Computed values

Q: What does r²SCAN+rVV10 with HSE06 band edges give for zinc-blende beryllium telluride (110) with a tetragonal zinc tin arsenide (110) overlayer (remark: not checked against measurements)?
A: The valence-band offset (ZnSnAs₂ minus BeTe) is 0.41 eV and the conduction-band offset (ZnSnAs₂ minus BeTe) is -1.33 eV.

Task: estimate the r²SCAN+rVV10 with HSE06 band edges result for rocksaline MgMoN₂ (0001) with a palmierite-type strontium orthovanadate (0001) overlayer.
Answer: valence-band offset (Sr₃V₂O₈ minus MgMoN₂) -4.72 eV and conduction-band offset (Sr₃V₂O₈ minus MgMoN₂) -0.77 eV

Q: What does r²SCAN+rVV10 with HSE06 band edges give for I4/mmm Ba2ZrO4(001) on I-42d SiO2(001)?
A: The valence-band offset (Ba₂ZrO₄ minus SiO₂) is 2.34 eV and the conduction-band offset (Ba₂ZrO₄ minus SiO₂) is -0.88 eV.

Q: What does r²SCAN+rVV10 with HSE06 band edges give for R-3m KNdTe2(10-14) on I-42d AgGaSe2(110) (remark: 4f levels left out)?
A: The valence-band offset (KNdTe₂ minus AgGaSe₂) is 0.56 eV and the conduction-band offset (KNdTe₂ minus AgGaSe₂) is 0.76 eV.